{"compound": "nickel disilicide", "space_group": "Fm-3m", "method": "DFT (PBEsol)", "density of states N(E) averaged over approximately E_F ± 0.2 eV [states/eV per atom]": 0.298, "average Fermi velocity [10⁵ m/s]": 6.593}
{"compound": "Sc3V3Bi2", "space_group": "Amm2", "system": "under an applied pressure of 1 GPa", "method": "LAK", "remark": "doubtful", "density of states N(E) averaged over approximately E_F ± 0.2 eV [states/eV per atom]": 1.025}
{"compound": "ZrSiCSn", "space_group": "Pmm2", "method": "DFT (PBE)", "density of states N(E) averaged over approximately E_F ± 0.2 eV [states/eV per atom]": 0.683}
{"compound": "HfTa2Nb2Ge5", "space_group": "R3m", "method": "AM05", "density of states N(E) averaged over approximately E_F ± 0.2 eV [states/eV per atom]": 0.499}